Simulation summary

- Sc₅S₆ (C2/m): DFT-r2SCAN r2SCAN London penetration depth λ_L in the clean limit, including any SOC correction 55 nm, ξ_clean (r²SCAN, incl. spin-orbit coupling correction, if any) 1806 nm, λ⟨ω²⟩ (r2SCAN, with any SOC correction) 277 meV², ω_log 24.2 meV
- Na7Cd (Fm-3m): DFT-r2SCAN r2SCAN London penetration depth λ_L in the clean limit, including any SOC correction 46 nm, ξ_clean (r²SCAN, incl. spin-orbit coupling correction, if any) 2819 nm, λ_ep⟨(ħω)²⟩ 33 meV², ω_log (r2SCAN, with any SOC correction) 5.3 meV
- C40 NbSi2 (P6222): DFT-r2SCAN r2SCAN London penetration depth λ_L in the clean limit, including any SOC correction 66 nm, ξ_clean (r²SCAN, incl. spin-orbit coupling correction, if any) 2064 nm, λ⟨ω²⟩ (r2SCAN, with any SOC correction) 366 meV², ω_log 28.5 meV
- Sc₅SiS₄ (I4/m): DFT-r2SCAN r2SCAN London penetration depth λ_L in the clean limit, including any SOC correction 48 nm, ξ_clean (r²SCAN, incl. spin-orbit coupling correction, if any) 3587 nm, λ_ep⟨(ħω)²⟩ 249 meV², ω_log (r2SCAN, with any SOC correction) 23.2 meV
- YRhSi (Pnma): DFT-r2SCAN r2SCAN London penetration depth λ_L in the clean limit, including any SOC correction 78 nm, ξ_clean (r²SCAN, incl. spin-orbit coupling correction, if any) 1491 nm, λ⟨ω²⟩ (r2SCAN, with any SOC correction) 180 meV², ω_log 16.7 meV
- FeB-type YCu (Pnma): DFT-r2SCAN r2SCAN London penetration depth λ_L in the clean limit, including any SOC correction 76 nm, ξ_clean (r²SCAN, incl. spin-orbit coupling correction, if any) 1530 nm, λ⟨ω²⟩ (r2SCAN, with any SOC correction) 78 meV², ω_log 11.9 meV
- Sc4GaS2 (Cmcm): DFT-r2SCAN r2SCAN London penetration depth λ_L in the clean limit, including any SOC correction 97 nm, ξ_clean (r²SCAN, incl. spin-orbit coupling correction, if any) 385 nm, λ⟨ω²⟩ (r2SCAN, with any SOC correction) 199 meV², ω_log (r2SCAN, with any SOC correction) 15.0 meV, μ₀H_c(0 K) 7 mT
- Ca₂Al₃ (Fdd2): DFT-r2SCAN r2SCAN London penetration depth λ_L in the clean limit, including any SOC correction 81 nm, ξ_clean (r²SCAN, incl. spin-orbit coupling correction, if any) 1354 nm, λ⟨ω²⟩ (r2SCAN, with any SOC correction) 171 meV², ω_log (r2SCAN, with any SOC correction) 17.4 meV
- Li₅Ba₃Cd₂ (P4/mbm): DFT-r2SCAN r2SCAN London penetration depth λ_L in the clean limit, including any SOC correction 92 nm, ξ_clean (r²SCAN, incl. spin-orbit coupling correction, if any) 384 nm, λ⟨ω²⟩ (r2SCAN, with any SOC correction) 114 meV², ω_log 8.0 meV
- Li₅Ca₃Zn₂ (P4/mbm): DFT-r2SCAN r2SCAN London penetration depth λ_L in the clean limit, including any SOC correction 60 nm, ξ_clean (r²SCAN, incl. spin-orbit coupling correction, if any) 2453 nm, λ⟨ω²⟩ (r2SCAN, with any SOC correction) 153 meV², ω_log 12.2 meV
- Li₃Cd₂In₃ (Immm): DFT-r2SCAN r2SCAN London penetration depth λ_L in the clean limit, including any SOC correction 33 nm, ξ_clean (r²SCAN, incl. spin-orbit coupling correction, if any) 1524 nm, λ⟨ω²⟩ (r2SCAN, with any SOC correction) 130 meV², ω_log (r2SCAN, with any SOC correction) 10.8 meV
- CaLa2Cu6 (P6/mmm): DFT-r2SCAN r2SCAN London penetration depth λ_L in the clean limit, including any SOC correction 55 nm, ξ_clean (r²SCAN, incl. spin-orbit coupling correction, if any) 926 nm, λ_ep⟨(ħω)²⟩ 64.5 meV², ω_log (r2SCAN, with any SOC correction) 9.2 meV
- Zr₂O (P3̄m1): DFT-r2SCAN r2SCAN London penetration depth λ_L in the clean limit, including any SOC correction 54 nm, ξ_clean (r²SCAN, incl. spin-orbit coupling correction, if any) 3822 nm, λ⟨ω²⟩ (r2SCAN, with any SOC correction) 294 meV², ω_log 24.3 meV
- fluorite-type CoSi₂ (Fm3̄m): DFT-r2SCAN r2SCAN London penetration depth λ_L in the clean limit, including any SOC correction 36 nm, ξ_clean (r²SCAN, incl. spin-orbit coupling correction, if any) 1999 nm, λ⟨ω²⟩ (r2SCAN, with any SOC correction) 438 meV², ω_log (r2SCAN, with any SOC correction) 27.4 meV, J_d (clean limit) 4 MA/cm²
- Ba₄CaMg₃ (Pmmm): DFT-r2SCAN r2SCAN London penetration depth λ_L in the clean limit, including any SOC correction 90 nm, ξ_clean (r²SCAN, incl. spin-orbit coupling correction, if any) 2599 nm, λ⟨ω²⟩ (r2SCAN, with any SOC correction) 38 meV², ω_log (r2SCAN, with any SOC correction) 7.0 meV, J_d (clean limit) 0.48 MA/cm²
- ZrGeSi (C2/c): DFT-r2SCAN r2SCAN London penetration depth λ_L in the clean limit, including any SOC correction 42 nm, ξ_clean (r²SCAN, incl. spin-orbit coupling correction, if any) 1593 nm, λ⟨ω²⟩ (r2SCAN, with any SOC correction) 231 meV², ω_log (r2SCAN, with any SOC correction) 21.0 meV
- NaZnGa (Imm2): DFT-r2SCAN r2SCAN London penetration depth λ_L in the clean limit, including any SOC correction 49 nm, ξ_clean (r²SCAN, incl. spin-orbit coupling correction, if any) 5655 nm, λ⟨ω²⟩ (r2SCAN, with any SOC correction) 79 meV², ω_log 11.2 meV
- CaLaGa₂ (Amm2): DFT-r2SCAN r2SCAN London penetration depth λ_L in the clean limit, including any SOC correction 100 nm, ξ_clean (r²SCAN, incl. spin-orbit coupling correction, if any) 298 nm, λ_ep⟨(ħω)²⟩ 87.1 meV², ω_log (r2SCAN, with any SOC correction) 11.5 meV
- MoAlSi (P3₂12): DFT-r2SCAN r2SCAN London penetration depth λ_L in the clean limit, including any SOC correction 78 nm, intrinsic coherence length ξ_0 558 nm, λ⟨ω²⟩ (r2SCAN, with any SOC correction) 385 meV², ω_log (r2SCAN, with any SOC correction) 26.9 meV
- Sc₄S₃ (Cmmm): DFT-r2SCAN r2SCAN London penetration depth λ_L in the clean limit, including any SOC correction 79 nm, intrinsic coherence length ξ_0 2585 nm, λ⟨ω²⟩ (r2SCAN, with any SOC correction) 220 meV², ω_log (r2SCAN, with any SOC correction) 20.9 meV
- Li13Ag3 (Amm2): DFT-r2SCAN r2SCAN London penetration depth λ_L in the clean limit, including any SOC correction 44 nm, ξ_clean (r²SCAN, incl. spin-orbit coupling correction, if any) 1971 nm, λ⟨ω²⟩ (r2SCAN, with any SOC correction) 239 meV², ω_log 14.8 meV
- Sc₅Ti₃N₈ (R3̄m): DFT-r2SCAN r2SCAN London penetration depth λ_L in the clean limit, including any SOC correction 44 nm, ξ_clean (r²SCAN, incl. spin-orbit coupling correction, if any) 1166 nm, λ⟨ω²⟩ (r2SCAN, with any SOC correction) 933 meV², ω_log (r2SCAN, with any SOC correction) 42.3 meV
- Ti₆ON₂ (P3̄1m): DFT-r2SCAN r2SCAN London penetration depth λ_L in the clean limit, including any SOC correction 77 nm, ξ_clean (r²SCAN, incl. spin-orbit coupling correction, if any) 295 nm, λ⟨ω²⟩ (r2SCAN, with any SOC correction) 579 meV², ω_log (r2SCAN, with any SOC correction) 30.0 meV
- Nb₄GaC₃ (P6₃/mmc): DFT-r2SCAN r2SCAN London penetration depth λ_L in the clean limit, including any SOC correction 67 nm, ξ_clean (r²SCAN, incl. spin-orbit coupling correction, if any) 801 nm, λ⟨ω²⟩ (r2SCAN, with any SOC correction) 695 meV², ω_log (r2SCAN, with any SOC correction) 28.6 meV
- RhAs (Pnma): DFT-r2SCAN r2SCAN London penetration depth λ_L in the clean limit, including any SOC correction 75 nm, ξ_clean (r²SCAN, incl. spin-orbit coupling correction, if any) 703 nm, λ_ep⟨(ħω)²⟩ 127.5 meV², ω_log (r2SCAN, with any SOC correction) 15.3 meV
- Y₄ZrN₅ (I4/m): DFT-r2SCAN r2SCAN London penetration depth λ_L in the clean limit, including any SOC correction 57 nm, ξ_clean (r²SCAN, incl. spin-orbit coupling correction, if any) 3915 nm, λ⟨ω²⟩ (r2SCAN, with any SOC correction) 612 meV², ω_log (r2SCAN, with any SOC correction) 33.4 meV
- Y₂MgGa₂ (P4/mbm): DFT-r2SCAN r2SCAN London penetration depth λ_L in the clean limit, including any SOC correction 72 nm, ξ_clean (r²SCAN, incl. spin-orbit coupling correction, if any) 1778 nm, λ⟨ω²⟩ (r2SCAN, with any SOC correction) 110 meV², ω_log (r2SCAN, with any SOC correction) 15.1 meV
- Zr2Ni2Pd (P4/mbm): DFT-r2SCAN r2SCAN London penetration depth λ_L in the clean limit, including any SOC correction 65 nm, ξ_clean (r²SCAN, incl. spin-orbit coupling correction, if any) 1101 nm, λ⟨ω²⟩ (r2SCAN, with any SOC correction) 121 meV², ω_log (r2SCAN, with any SOC correction) 14.3 meV
- La7Rh5 (C2/m): DFT-r2SCAN r2SCAN London penetration depth λ_L in the clean limit, including any SOC correction 88 nm, ξ_clean (r²SCAN, incl. spin-orbit coupling correction, if any) 389 nm, λ⟨ω²⟩ (r2SCAN, with any SOC correction) 39 meV², ω_log 6.4 meV
- TbCd₃ (P6₃/mmc): DFT-r2SCAN r2SCAN London penetration depth λ_L in the clean limit, including any SOC correction 54 nm, ξ_clean (r²SCAN, incl. spin-orbit coupling correction, if any) 2878 nm, λ⟨ω²⟩ (r2SCAN, with any SOC correction) 42 meV², ω_log 8.0 meV
- Nb₅B₆ (Cmmm): DFT-r2SCAN r2SCAN London penetration depth λ_L in the clean limit, including any SOC correction 45 nm, ξ_clean (r²SCAN, incl. spin-orbit coupling correction, if any) 6120 nm, λ⟨ω²⟩ (r2SCAN, with any SOC correction) 692 meV², ω_log (r2SCAN, with any SOC correction) 36.1 meV
- Dy₄GaS₂ (Cmcm): DFT-r2SCAN r2SCAN London penetration depth λ_L in the clean limit, including any SOC correction 99 nm, ξ_clean (r²SCAN, incl. spin-orbit coupling correction, if any) 648 nm, λ⟨ω²⟩ (r2SCAN, with any SOC correction) 102 meV², ω_log (r2SCAN, with any SOC correction) 9.9 meV